Computed values

crystal	system	functional	remark	base-10 logarithm of the unimolecular rate constant from the adsorbed state in s⁻¹ at 250 °C
a-SiO2 (4.1 OH/nm²)	reaction [C2H3O2]* + HfCpCl3 → Cl* + [C2H3O2]Hf(C5H5)Cl2 (HfCpCl3 = trichloro(cyclopentadienyl)hafnium) at a full inhibitor layer of acetic acid (bound by AcOH + OH* → C2H3O2* + H2O; 3.4 per nm²), less one molecule per cell,, surface cell area 1.45 nm², p = 10 Pa	transition-state theory on ωB97M-V//r²SCAN+rVV10	not checked against measurements; an unconfirmed saddle; one patch of a glass that a learned potential made; the slab has a lower form; with estimated vibrations	3.5